First-principles data

An In atom (bonded to 5 O; 3.84 Å from the defect) at an O vacancy holding one H (charge +1; as H on metal; the missing O was bonded to 1 In and 2 Zn; nearest metals Zn at 1.8 Å, Zn at 1.9 Å, In at 2.0 Å, In at 3.2 Å and In at 3.7 Å) in indium zinc oxide (amorphous, 5 In per 1 Zn) was studied in LAK on r²SCAN geometries (remark: such values missed their lab check, which had only other elements; a learned potential made the glass), where its quadrupole coupling C_Q of ¹¹⁵In equals 191 MHz.
H_i–C_As in cubic BAs (space group #216) (charge 0, C3v symmetry, local vibrational mode: the 2nd highest of 9, shared by the defect's H and C, 2-fold degenerate) was studied in r²SCAN, where its harmonic wavenumber equals 831 cm-1, its harmonic wavenumber (64-site cell, one k-point) equals 823 cm-1 and its harmonic wavenumber (¹³C in place of ¹²C at the defect's C) equals 823 cm-1.
Within HSE06 on r²SCAN geometries, an O atom (bonded to 1 In and 3 Zn at 1.94 to 2.15 Å) in amorphous In-Zn oxide (In:Zn = 1:3) (defect-free, quenched sample 7) (remark: such values missed their lab check; a learned potential made the glass) is found to have a quadrupole coupling C_Q of ¹⁷O of -1.70 MHz.
Within LAK on r²SCAN geometries, an O atom (bonded to 2 In and 1 Ga; 2.46 Å from the defect) at interstitial H (charge -1; as a hydroxyl; nearest metals Ga at 2.4 Å, In at 2.6 Å, Ga at 2.7 Å, Ga at 2.9 Å and Ga at 2.9 Å) in indium gallium oxide (amorphous, 1 In per 5 Ga) (remark: such values missed their lab check; a learned potential made the glass; metals trap two of the electrons, and in HSE06 such forms are almost never as stable as charge +1) is found to have a quadrupole coupling C_Q of ¹⁷O of 4.69 MHz.
Within PBEsol ΔSCF on r²SCAN+rVV10 geometries, a surface In atom (bonded to 3 P, and to Cl of the adsorbate; 0.3 Å below the adsorbate-free surface's top heavy atom) beside reacted Si2Cl6 (split into Cl5Si2 (on P) and Cl (on In)) on bare InP (110) substrate (at a coverage of 0.68/nm²) (remark: its lab check passed, but had no case like this; other products may be lower) is found to have a core-level In 3d5/2 binding-energy shift (relative to the substrate's own line) of 0.06 eV.
One triplet O2 molecule in amorphous ZrSiO4 (at one cell's lowest site, centred 2.66 Å from the nearest atom of the undisturbed glass, closest contact O to O 2.78 Å) was studied in r²SCAN on r²SCAN+rVV10 geometries (remark: not checked against measurements; a learned potential made the glass; bonds of the glass change; the search can miss sites where the gas takes an electron or reacts), where its solution energy (from the free gas, negative if bound) equals 0.11 eV.
A Hf atom (bonded to 5 O at 1.93 to 2.17 Å; 2.2 Å from the defect's centre; 0.8 Å into the amorphous SiO2 from the SiO2/Hf0.5Zr0.5O2 interface nearest the channel's lower face) at an O vacancy (charge 0; 0.8 Å into the amorphous SiO2 from the SiO2/Hf0.5Zr0.5O2 interface nearest the channel's lower face) in a stack of (001) silicon with Hf0.5Zr0.5O2 over an interlayer of SiO2 was studied in PBEsol ΔSCF on HSE06 geometries (remark: atoms' shifts narrowly missed their lab check; one small model of the interface; atoms move off their sites; a final state kept from drawing electrons into an empty level; the frozen core made Hf's shifts 21% too large in test molecules; includes this model's interface dipole), where its core-level Hf 4f binding-energy shift (relative to the mean line inside the amorphous Hf0.5Zr0.5O2 without the defect) equals 0.22 eV, its initial-state part of the Hf 4f shift (relative to the mean line inside the amorphous Hf0.5Zr0.5O2 without the defect) equals -0.07 eV and its final-state (screening) part of the Hf 4f shift (relative to the mean line inside the amorphous Hf0.5Zr0.5O2 without the defect) equals 0.29 eV.
Within r²SCAN on HSE06 geometries, W on Hf's site next to interstitial H in HfZrO4 (space group Pc) (polar orthorhombic phase, Hf and Zr in alternate (001) planes, charge 0, spin 1/2, about C1 symmetry, nucleus: O with 1 W at 2.05 Å, 1 H at 2.06 Å, 1 Hf at 2.09 Å and 1 Zr at 2.21 Å, 2.05 Å from the atom with the most spin) is found to have a quadrupole coupling eQVzz/h of ¹⁷O of -3.17 MHz and a net spin on the atom (in its Voronoi cell) of 0.046 electrons.
Within r²SCAN+rVV10, the etch step *W + *I → WI(g) (the W is an adatom, and takes I from the terrace) on W(110) with a terrace I density of 0.9 per nm² (A = 1.13 nm² per surface cell) (remark: not checked against measurements; the open-shell product is less sure) is found to have a reaction energy (to the separated products) of 7.65 eV and a desorption energy of the gaseous product of 7.11 eV.
the aqueous cleavage of the Si-N bond of Si(OSi(OH)3)(OH)2-NHSiH3 (a cluster model of nitride with silica on it) by HF with HCl (microsolvated by 3 additional H2O, c(preassociated etchant) = 1 mol/L, associative path) was studied in LC-ωPBE-D3(BJ)/SMD//B3LYP-D4 (remark: this method missed its lab check; ωB97M-V's Si-N barriers are far below those from measured etch rates), where its Gibbs energy barrier at 25 °C (largest rise from the reactants or any minimum reached first) equals 27.5 kJ/mol and its log10 of the Eyring rate per bond in s⁻¹ (25 °C, 1 mol/L of preassociated etchant) equals 8.0.
Within GGA-PBEsol, cubic RuSi (space group #221) (relaxed shear on the (110) plane in the [001] direction at a fixed hydrostatic pressure of −2 GPa, stress and strain measured from equilibrium at that pressure) is found to have a true shear stress (at 1.4% shear strain) of 1.04 GPa, a true shear stress (at 3.5% shear strain) of 2.82 GPa, a true shear stress (at 7% shear strain) of 6.12 GPa and a true shear stress (at 10.5% shear strain) of 9.38 GPa.
Within DFT-LDA, antipolar orthorhombic ZrO2 (Pbca) with 6.25% of the cations replaced by La and 3.12% of the anions by Cl (fully relaxed, single Zr30La2O62Cl2 SQS) (remark: not checked against measurements) is found to have a computed band gap (counting any defect levels) of 3.50 eV.
Ge_Ti in hexagonal TiB2 (space group #191) was studied in r²SCAN (remark: not checked against measurements; may not be converged with the cell's size), where its solution energy (against bulk Ge and bulk Ti) equals 7.58 eV.
Within r²SCAN ΔSCF on r²SCAN+rVV10 geometries, a surface Hf atom (bonded to 7 O, and to S of the adsorbate; 1.5 Å below the adsorbate-free surface's top heavy atom) beside reacted MeSH (split into CH3S (on Hf) and H (on O)) on bare monoclinic HfO2(-111) (coverage 0.76 per nm²) (remark: its lab check passed, but had no case like this; its calibration, in a metal, may not carry over; other products may be lower; less sure for a transition metal in a compound) is found to have a core-level Hf 4f7/2 binding energy (from the vacuum level of the adsorbate-free surface, calibrated to one measured line) of 21.66 eV.
Within a collision-limit estimate on ωB97M(2)//PBE0-D3(BJ), the gas-phase reaction LaCp2(NCO) → LaCp2 + NCO (remark: not checked against measurements) is found to have a log10 of an upper bound on the high-pressure rate constant in s⁻¹ (200 °C) of -38.4, a log10 of an upper bound on the high-pressure rate constant in s⁻¹ (300 °C) of -28.4 and a log10 of an upper bound on the high-pressure rate constant in s⁻¹ (400 °C) of -21.4.
Within LAK on r²SCAN geometries, a Ga atom (bonded to 4 O; 3.79 Å from the defect) at an O vacancy with one H 3.6 Å away (charge -1; as H on metal; the missing O was bonded to 2 In and 1 Zn; the metals nearest to the vacant site are Zn at 1.4 Å, Ga at 1.5 Å, In at 2.4 Å, Zn at 2.9 Å and Zn at 3.5 Å) in InGaZnO4 (amorphous, quench rate = 3 K/ps) (remark: such values missed their lab check; a learned potential made the glass; metals trap two of the electrons, and in HSE06 such forms are almost never as stable as charge +1) is found to have a quadrupole coupling C_Q of ⁷¹Ga of 12.5 MHz.
the transition state of the gas-phase protolysis Rh(EtCp)(chd) + HI → Rh(chd)I + EtCpH (singlet path; EtCpH: 1-ethylcyclopentadiene, chd: 1,3-cyclohexadiene) was studied in ωB97X-D3(BJ), where its Rh-C distance (breaking bond) equals 2.21 Å, its Rh-C Mayer bond order (breaking bond) equals 1.70, its H-I distance (breaking bond) equals 2.10 Å, its H-I Mayer bond order (breaking bond) equals 0.46, its Rh-I distance (forming bond) equals 3.90 Å and its Rh-I Mayer bond order (forming bond) equals 0.06.
A Zn atom (neighbours O at 1.95, 1.95 and 2.05 Å; H at 1.75 Å; nearest metal Zn at 2.86 Å; 1.75 Å from the defect) at interstitial H (charge -1; as H on metal; nearest metals Zn at 1.7 Å, Zn at 1.8 Å, Zn at 1.9 Å, Zn at 2.6 Å and Zn at 3.3 Å) in gallium zinc oxide (amorphous, 1 Ga per 2 Zn) was studied in r²SCAN ΔSCF (remark: not checked against measurements; a learned potential made the glass; usually not the lowest form at this charge; without the cell's charged background, about 0.2 eV higher per unit of positive charge), where its core-level Zn 2p binding-energy shift (relative to its element's mean in the defect-free film) equals 0.40 eV.
Vanadium diffusion by exchange with a vacancy in hexagonal Re (space group #194) (Re-site substitutional–vacancy pair, vacancy also on the Re site) was studied in r²SCAN (remark: this method missed its lab check on differences between solutes), where its activation energy of diffusion with equilibrium vacancies equals 4.58 eV and its activation energy of diffusion at a fixed vacancy concentration equals 1.32 eV.
Within B2GP-PLYP-D3(BJ)//ωB97X-D3(BJ), e⁻ + GaH2(bis(trimethylsilyl)amide) → GaH2 + rearranged bis(trimethylsilyl)amide⁺ + 2 e⁻ in the gas phase (hmds: bis(trimethylsilyl)amido) (remark: not checked against measurements) is found to have a thermochemical threshold energy at 0 K of 9.81 eV.
polar orthorhombic HfO2 with Ti substituting for 6.25% of the cations ((001) film with εxx = εyy = +1% in the film plane, one Hf30Ti2O64 SQS supercell, homogeneous reversal via space group Pbcm, O atoms traversing the cation planes) was studied in r²SCAN (remark: not checked against measurements), where its switching barrier equals 178.1 meV per formula unit, its energy of the reversed state relative to the start, with the dopants left in place equals 0.1 meV per formula unit and its spontaneous polarization (half the charge switched along c) equals 73.7 μC/cm².
Within r²SCAN, an O atom (bonded to 3 Ga at 1.83 to 1.91 Å) (the 3rd highest in coupling of 5 such) in Ga2O3 in the amorphous state (melt-quench model no. 5, without defects) (remark: such values missed their lab check; a learned potential made the glass) is found to have a quadrupole coupling C_Q of ¹⁷O of 6.02 MHz and a field-gradient asymmetry η of 0.27.
An ordered alloy with hafnium at a site fraction x = 1/16 on the copper sublattice of Cu (space group #225) (Cu15Hf cell with Im-3m symmetry, no net charge) was studied in r²SCAN, where its mean lattice constant a (of the host's cell) equals 3.641 Å.
Within LAK on r²SCAN geometries, an O atom (bonded to 1 Ga and 2 Zn; 3.77 Å from the defect) at interstitial H (charge -1; as a hydroxyl; nearest metals Zn at 2.2 Å, Zn at 2.4 Å, Zn at 2.4 Å, Zn at 2.4 Å and Zn at 2.8 Å) in gallium zinc oxide (amorphous, 1 Ga per 5 Zn) (remark: such values missed their lab check; a learned potential made the glass; it may ionize in a larger cell; metals trap two of the electrons, and in HSE06 such forms are almost never as stable as charge +1; includes a lasting rearrangement of the glass) is found to have a quadrupole coupling C_Q of ¹⁷O of 5.16 MHz.
An O atom (bonded to 1 Ga at 1.98 Å and 3 Hf at 2.19 to 2.35 Å; 2.2 Å from the defect's centre; 1.4 Å into the amorphous HfO2 from the interface) at an O vacancy (charge +2; 2.0 Å into the amorphous HfO2 from the interface) in a stack of all-amorphous HfO2-on-InGa3Zn2O8 stack was studied in PBEsol ΔSCF on HSE06 geometries (remark: atoms' shifts narrowly missed their lab check; one small model of the interface), where its core-level O 1s binding-energy shift (relative to the mean line inside the amorphous HfO2 without the defect) equals 1.06 eV, its initial-state part of the O 1s shift (relative to the mean line inside the amorphous HfO2 without the defect) equals 1.15 eV and its final-state (screening) part of the O 1s shift (relative to the mean line inside the amorphous HfO2 without the defect) equals -0.09 eV.
gaseous MoCl4I (name: tetrachloroiodomolybdenum) was studied in binary-encounter-Bethe (BEB) theory on G0W0 levels//ωB97X-D3(BJ) (remark: not checked against measurements), where its electron-impact ionization rate coefficient (Maxwellian electrons, kT = 2 eV) equals 6.9e-16 m³/s, its electron-impact ionization rate coefficient (Maxwellian electrons, kT = 3 eV) equals 5.8e-15 m³/s, its electron-impact ionization rate coefficient (Maxwellian electrons, kT = 5 eV) equals 3.8e-14 m³/s and its electron-impact ionization rate coefficient (Maxwellian electrons, kT = 10 eV) equals 1.9e-13 m³/s.
a metal–ferroelectric–metal stack (P4mm PbTiO3 (001) film, VN (001) electrodes, short-circuited) (16 cation planes, TiO2 at the bottom and PbO at the top, NaCl-type VN electrodes coherently strained to the film, abrupt single-domain) was studied in PBEsol with a finer k-mesh on r²SCAN+rVV10 geometries (remark: not checked against measurements; the electrode is strained by up to 5.3%), where its energy difference between the polarities (polarized up minus down) equals 0.11 J/m².
Within rev-vdW-DF2//r²SCAN+rVV10, the removal of one surface atom as Rh(g) on I-covered Rh(100) at a coverage of 3.5 I atoms/nm², starting from the clean surface (A = 1.15 nm² per surface cell) (remark: not checked against measurements; an upper bound; r2SCAN+rVV10's magnetism here may be an artefact) is found to have a removal energy (at the easiest site found, with any ligands taken from the surface) of 6.74 eV.
Within PBEsol ΔSCF on HSE06 geometries, an O atom (bonded to 1 C at 1.49 Å and 2 Al at 1.75 to 2.17 Å; 2.1 Å from the defect's centre; 0.6 Å into the amorphous Al2O3 from the interface at the C face (000-1) of 4H-SiC) at an O vacancy (charge +2; 1.8 Å into the amorphous Al2O3 from the interface at the C face (000-1) of 4H-SiC) in a stack of 4H-SiC(0001) with an overlayer of Al2O3 (remark: atoms' shifts narrowly missed their lab check; one small model of the interface; includes a wider rearrangement of the stack; atoms move off their sites) is found to have a core-level O 1s binding-energy shift (relative to the mean line inside the amorphous Al2O3 without the defect) of 0.89 eV, an initial-state part of the O 1s shift (relative to the mean line inside the amorphous Al2O3 without the defect) of 1.77 eV and a final-state (screening) part of the O 1s shift (relative to the mean line inside the amorphous Al2O3 without the defect) of -0.88 eV.
Within RPBE//r²SCAN+rVV10, the etch step (*Ge)GeF3 + H(g) → *Ge• + GeHF3(g) (H• breaking the last Ge-Ge back bond) on Ge(111) whose top-layer Ge atoms each carry one H (A = 1.25 nm² per surface cell) (remark: not checked against measurements) is found to have a reaction energy (from the separated reactants to the separated products) of -1.15 eV, a reaction energy (from the separated reactants to the adsorbed products, before desorption) of -1.02 eV and a desorption energy of the gaseous product of -0.14 eV.
a SiH3SiHSiH3 adsorbate on Si-terminated NbSi2(10-12) bearing 9.1 Cl atoms nm⁻² (lateral cell area: 1.53 nm²) was studied in rev-vdW-DF2 (remark: this method missed its lab check on clean surfaces; the surface itself rearranges; the layer rearranges into a higher form than its reference, and a lower one may exist; the layer has a lower arrangement that the search missed; the search may have missed a lower arrangement of the layer; may include a further rebuilding of the surface), where its formation energy (against SiH4(g) and H2(g)) equals 0.03 eV.
CHCHCCH* → C2H2* + CHC* on Al-terminated NiAl(100) was studied in rev-vdW-DF2 (remark: this method missed its lab check), where its activation barrier from the adsorbed reactant equals 1.64 eV.